Crystal	Space group	System	Theory	Remark	Result
K5MnZrNbO5F6	P-421m, #113	-	r²SCAN+U+rVV10	-	mean atomic volume 15.1 Å3/atom
CuZnAuSiTe4	I-4, #82	-	r²SCAN+rVV10	-	lattice contribution to the thermal conductivity at room temperature, maximized over direction (Boltzmann equation, r2SCAN functional) 1.10 W/(m·K)
Cs3As7	Cmc21	-	r2SCAN	-	ΔH_f -0.45 eV/atom
Ba4Pb2Ti4SnNb4O24	P-42m, #111	-	r2SCAN	-	total magnetic moment per atom 0.00 μ_B/atom
Bi3S4Br	C2/m, #12	-	r²SCAN, of the electrons alone, at long wavelengths	-	birefringence Δn 0.706; index of refraction 2.611
LaSeS	Pnma, #62	-	r2SCAN	-	ΔH_f -2.09 eV/atom
Ba2BiIrO6	C2/m	-	HSE06	-	calculated direct band gap 1.20 eV
NaPb2ReO6 (110)	Pa-3, #205	-	r2SCAN	perhaps lowered by a distortion	surface energy per unit area 0.35 J/m²
ReMnB4 (001)	Pmmn, #59	-	r2SCAN	-	surface energy per unit area 2.77 J/m²
Ruddlesden–Popper Sr4Ru3O10	Cmce, #64	-	r2SCAN	-	ρ 6.20 g/cc; ΔE vs. competing phases -1 meV atom⁻¹; cohesive energy 5.38 eV/atom; electronic DOS g(E_F) 0.16 per eV per atom
ordered GeTe0.75Se0.25	R-3m, #166	-	HSE06	-	calculated band gap 0.27 eV
ZnPt3O7	P2/m, #10	-	r²SCAN+U	-	ρ 10.03 g/cc; ΔE vs. competing phases 32 meV atom⁻¹
HfTa2N2	R-3m, #166	-	r2SCAN	-	ΔH_f -1.06 eV/atom
AgAl2SbTe2	I-4m2	-	HSE06	-	calculated band gap 1.39 eV
K2GeH2	P-1	(001) surface	r2SCAN	-	surface energy per unit area 0.12 J/m²
BeH2	P42/mnm, #136	temperature: 300, bands: hse06, carriers: electrons, doping: 19	strained cells' stresses (r²SCAN)	-	P-wave modulus M as provided to AMSET 180 GPa
MgHg2CdSe4	I-42m	-	AMSET without the carriers' screening of phonons (r²SCAN's bands fitted to HSE06's, with spin-orbit coupling)	-	ratio of POP to total scattering rate for electrons in the pristine crystal at T = 600 K 98 %; n-type power factor anisotropy at 600 K (AMSET, best-axis peak over worst-axis value at the same doping) 1.1; n-type PF_max at 600 K (AMSET, best axis) 2.9 μW/(cm K²); electron conductivity σ_n at 600 K (10¹⁹ electrons/cm³, AMSET) 163 S/cm; AMSET carrier mobility at an n-type doping level of 10¹⁹ cm⁻³ and T = 600 K 102 cm²/(V s)
CsLiV2Si4O12	C2/m	-	r²SCAN+U	-	modulus of rigidity 46 GPa; Young modulus 113 GPa
ordered CdSe0.25S0.75	P-43m, #215	-	r2SCAN	-	r2SCAN electronic dielectric constant 5.74
AlC6As	P63mc, #186	-	r2SCAN	-	calculated direct band gap 2.57 eV
AlN	Pmn21, #31	-	r2SCAN	-	maximum thickness-mode coupling k_t² for longitudinal bulk acoustic waves 1.2 %; highest longitudinal piezoelectric charge constant 2.5 pC/N; maximum longitudinal piezoelectric stress coefficient 0.56 C m⁻²; max. clamped-film piezoelectric constant e31,f 0.48 C m⁻²; piezoelectric voltage coefficient g_33 along the direction of its maximum 30.1 mV m/N; max. harvester FoM e31,f²/ε 2.8 GPa
TaO(AsO4)	C2, #5	-	r2SCAN	-	ΔH_f -2.20 eV/atom
KInTe2	I4/mcm, #140	-	a fit to the RPA's screening (on r²SCAN's bands)	-	screening parameter 1.14 Å⁻¹
CsBaGaSnTe4	P21/c, #14	-	r²SCAN+rVV10	-	modulus of rigidity 9 GPa; Young modulus 24 GPa